gas-phase protolysis WH2Cp2 + CH3C(O)OH → WH(CH3C(O)O)Cp2 + H2 / ωB97X-D3(BJ) / activation entropy at 298 K and 1 bar (from separated reactants, singlet path): -161.6 J/(mol K) / zero-point contribution to the activation enthalpy (from separated reactants, singlet path): -10.8 kJ/mol
gas-phase reaction of IrCl3 with CH3CH2I giving the oxidative-addition product Ir(C2H5)Cl3I / ωB97X-D3(BJ) / activation entropy at 298 K and 1 bar (from separated reactants, triplet path): -184.2 J/(mol K) / zero-point contribution to the activation enthalpy (from separated reactants, triplet path): -3.4 kJ/mol
metathesis reaction GaHF2 + SiH4 → GaH2F + SiH3F in the gas phase / ωB97X-D3(BJ) / activation entropy at 298 K and 1 bar (from separated reactants, singlet path): -138.2 J/(mol K) / zero-point contribution to the activation enthalpy (from separated reactants, singlet path): 8.0 kJ/mol
metathesis reaction Al(CH3)2Cl + BCl3 → Al(CH3)Cl2 + BCl2CH3 in the gas phase / ωB97X-D3(BJ) / activation entropy at 298 K and 1 bar (from separated reactants, singlet path): -180.5 J/(mol K) / zero-point contribution to the activation enthalpy (from separated reactants, singlet path): 4.7 kJ/mol